First-principles data

ordered Ta0.5Nb0.5P [Imm2], -1% biaxial strain in the (010) plane
functional: DFT-r2SCAN
lowest optical phonon at the zone centre (negative if imaginary): 164.2 cm⁻¹